DFT results

Task: estimate the r²SCAN result for TaRu₂Al [P4/mmm, No. 123].
Answer: single-crystal elastic constant C13 144.1 GPa, single-crystal elastic constant C33 456.9 GPa, single-crystal elastic constant C44 120.2 GPa, Poisson's ratio ν_H in the Hill approximation 0.269, v_L (polycrystal) 6.015 km s⁻¹ and shear sound speed (polycrystalline) 3.383 km s⁻¹

Task: estimate the PBEsol result for TiAgGa₂ [P-6m2, No. 187] (remark: without LO-TO splitting).
Answer: highest-frequency Γ mode without LO–TO splitting 277 1/cm